Simulation summary

r2SCAN predicts that the nearest metal to an H on metal at interstitial H (charge -1) in low-density non-crystalline InGaZnO4 (mass density 5.53 g/cm³) (remark: such values missed their lab check; a learned potential made the glass; most sites include a lasting rearrangement of the glass; most sites probably have a lower form) has a size of the quadrupole coupling C_Q of ⁷¹Ga (mean over 7 sites where that is Ga) of 21.1 MHz, a size of the quadrupole coupling C_Q of ⁷¹Ga (lowest of 7 sites where that is Ga) of 7.6 MHz, a size of the quadrupole coupling C_Q of ⁷¹Ga (highest of 7 sites where that is Ga) of 34.0 MHz, a scatter (1σ) of the size of the quadrupole coupling C_Q of ⁷¹Ga (over 7 sites where that is Ga) of 9.2 MHz, a size of the quadrupole coupling C_Q of ⁷¹Ga (mean over the 3 sites where it's bonded to 3 O and 1 H) of 29.3 MHz and a size of the quadrupole coupling C_Q of ⁷¹Ga (mean over the 4 sites where it's bonded to 4 O and 1 H) of 14.9 MHz.

r2SCAN gives polar orthorhombic (Pca21) Hf0.5Zr0.5O2 with La on 6.25% of the cation sites and compensating vacancies on 1.56% of the O sites ((111) film at +3% biaxial strain, one quasi-random Hf15Zr15La2O63 cell) (remark: not checked against measurements; the polar phase is strongly distorted) a mean static permittivity (at fixed strain) of 31.8, a static permittivity normal to the film (at fixed strain) of 33.2, a mean optical permittivity of 4.76, a static permittivity along the long axis a (at fixed strain) of 22.4, a static permittivity along b (at fixed strain) of 31.3 and a static permittivity along the polar axis c (at fixed strain) of 41.6.

rev-vdW-DF2//r2SCAN+rVV10 gives the reaction GeH4(g) + Cl* → H* + GeH3Cl(g) (exchange with a surface group; the two bonds swap partners) at a surface Si atom on Cl-covered Si(001)-2×1, with one P atom just under the site (in-plane supercell area 2.36 nm²) (remark: not checked against measurements; a lower path may exist; includes a rearrangement after desorption) an overall barrier (largest rise from any state to a later one, desorption included) of 1.36 eV.

HSE06 ΔSCF on r2SCAN geometries predicts that a Ga atom (with a share of the trapped electrons; neighbours O at 1.85, 1.87 and 1.98 Å; nearest metal Ga at 2.60 Å; 1.66 Å from the defect) at an O vacancy (charge 0; the missing O was bonded to 2 Ga and 1 Zn; nearest metals Ga at 1.5 Å, Ga at 1.7 Å, Zn at 2.2 Å, Ga at 3.2 Å and Ga at 3.3 Å) in amorphous gallium zinc oxide with an atomic Ga:Zn ratio of 2:1 (remark: not checked against measurements; a learned potential made the glass) has a core-level Ga 2p binding-energy shift (relative to its element's mean in the defect-free film) of -0.39 eV.

r2SCAN gives a Ge3≡Ge• dangling bond near the GeO2/Ge(001) interface (1.5 Å into the Ge from interface 2, total charge 0, reaction: Ge• + HF → Ge-F + H) (remark: one path at one site in one model; the released atom ends up bonded, not free; more than one step, with one saddle converged; the reactants have a lower arrangement; only H's modes are counted, with one too many at the saddle; not checked against measurements) a zero-point correction to the forward barrier (with hydrogen) of -0.108 eV, a zero-point correction to the forward barrier (with deuterium) of -0.077 eV, a zero-point correction to the reverse barrier (with hydrogen) of 0.033 eV, a zero-point correction to the reverse barrier (with deuterium) of 0.023 eV, a zero-point correction to the reaction energy (with hydrogen) of -0.141 eV and a zero-point correction to the reaction energy (with deuterium) of -0.100 eV.

r2SCAN + defect scattering theory gives the C_i defect in cubic CaAl2 (#227) (remark: not checked against measurements) a residual resistivity in the dilute limit of 15.7 μΩ cm per at.%.

HSE06 predicts that monoclinic (P21/c) ZrO2 with Gd on 12.5% of the cation sites, Ti on 6.25% of the cation sites and compensating vacancies on 3.12% of the O sites (stress-free, one quasi-random Zr26Gd4Ti2O62 cell) (remark: not checked against measurements) has a shortest edge of the pseudocubic cell of 5.208 Å, a middle edge of the pseudocubic cell of 5.215 Å and a longest edge of the pseudocubic cell of 5.350 Å.

transition-state theory on rev-vdW-DF2//r2SCAN+rVV10 gives the reaction PH2(tBu) → PH(tBu)* + H* (PH2(tBu) = (tert-butyl)phosphine) on amorphous HfO2 surface bearing 6.7 OH groups per nm² (1.19 nm² surface unit cell, gas-phase pressure of 10 Pa) (remark: this method missed its lab check on sticking probabilities; from a constrained structure, not a true saddle; one patch of a glass that a learned potential made; other bonds change too; the product can fall back, so it assumes a further step that takes 1 s; with estimated vibrations) a log10 of the net rate per site in s⁻¹, ignoring competing reactions (150 °C) of -24.8, a log10 of the net rate per site in s⁻¹, ignoring competing reactions (250 °C) of -22.7, a log10 of the net rate per site in s⁻¹, ignoring competing reactions (350 °C) of -21.3 and a log10 of the net rate per site in s⁻¹, ignoring competing reactions (450 °C) of -20.2.

RPBE//PBE0-D3(BJ) predicts that the gas-phase reaction EtCpH → cyclo[C(CH2)CH2CHCHCH] + CH3 (EtCpH: 1-ethylcyclopentadiene) has a reaction enthalpy at 298 K of 242.9 kJ/mol.

PBE0-D3(BJ)//ωB97X-D3(BJ) gives the In(SiH3)⁺ + SiH3⁻ channel in the electron-impact ion-pair dissociation of gas-phase In(SiH3)2 (remark: not checked against measurements) a thermochemical threshold energy at 0 K of 7.08 eV.

ωB97M-V//ωB97X-D3(BJ) gives gaseous HfCl2(OSiH3) (name: dichloro(siloxo)hafnium) (remark: not checked against measurements) an adiabatic electron affinity of 1.18 eV.

PBEsol on HSE06 geometries gives As_N–Va_N in wurtzite gallium mononitride (charge 0, spin 1/2, about Cs symmetry, nucleus: As with 4 Ga at 2.27 to 2.31 Å, part of the defect, 3.56 Å from the atom with the most spin) (remark: the isotropic part lacks core polarization; in a test radical the isotropic part was over 25% off the all-electron value) an isotropic ⁷⁵As hyperfine coupling a of -12.4 MHz and an axial ⁷⁵As hyperfine coupling b (A∥ = a + 2b) of -1.00 MHz.

RPBE//rev-vdW-DF2 predicts that the reaction HCl* → Cl* + H* on Si-terminated tetragonal MoSi2(112) precovered with 3.2 Cl per nm² (slab cell with a surface area of 1.24 nm²) has an activation barrier from the adsorbed reactant of 0.44 eV, a reverse activation barrier from the separately adsorbed products of 1.58 eV and an energy of the transition state less that on the clean surface, both relative to the gas of 0.12 eV.

PBEsol gives the band of the rock of NH2 bonded to Si (the lower in wavenumber of 2 such; one mode per cell) at the reacting site after the step N-MoF5* + NH3 → N-MoF4(NH2)* + HF (earlier: MoF6 binds at N-H and loses F as HF; one surface proton had also moved) on β-Si3N4(0001) with surface densities of 6.0 nm⁻² for NH2 and 6.0 nm⁻² for NH (1.5 nm² per periodic cell) (remark: not checked against measurements; the product may have lower forms; less sure, as it couples to atoms that were held; rough, from few k-points) an infrared intensity (per cell, summed over both in-plane directions) of 63 km/mol.

PBEsol gives wurtzite GaN doped with 50% Sc on the cation sites ((0001) film, -1% biaxial strain, one Ga24Sc24N48 SQS, lowest-barrier unconstrained switching path found, 48 f.u.) (remark: not checked against measurements) a switching barrier of 69.0 meV per formula unit.

PBEsol gives Ga_i diffusion in α-aluminum(III) oxide (path: the lowest for long-range travel, charge +3) (remark: a rival form or path lies close; not checked against measurements) a lowest principal value of the saddle's elastic dipole less the ground state's orientation average (positive if it expands the crystal) of -5.5 eV, a middle principal value of the saddle's elastic dipole less the ground state's orientation average (positive if it expands the crystal) of 6.5 eV and a highest principal value of the saddle's elastic dipole less the ground state's orientation average (positive if it expands the crystal) of 27.8 eV.